Calculated properties

We ran HSE06 on a germanium atom occupying a zirconium lattice site next to a scandium atom occupying a zirconium lattice site in monoclinic ZrO2 [P2_1/c] (charge 0, spin 1/2, about C1 symmetry, nucleus: Zr with 7 O at 2.04 to 2.29 Å, 6.73 Å from the atom with the most spin) (remark: a lower, rearranged state exists; the isotropic part lacks core polarization) and found that its Zr-91 spin-dipolar hyperfine constant A_dip (A∥ = A_iso + 2A_dip) is -0.23 MHz. We ran PBEsol on HSE06 geometries on an aluminum atom occupying a hafnium lattice site next to an aluminum atom occupying a hafnium lattice site in ordered Hf0.5Zr0.5O2 [Pc] (polar orthorhombic phase, Hf and Zr in alternate (001) planes, charge -1, spin 1/2, about C1 symmetry, nucleus: Zr with 7 O at 2.03 to 2.33 Å, 2.22 Å from the atom with the most spin) (remark: this charge is never the stable one; the isotropic part lacks core polarization) and found that its Zr-91 spin-dipolar hyperfine constant A_dip (A∥ = A_iso + 2A_dip) is -0.60 MHz.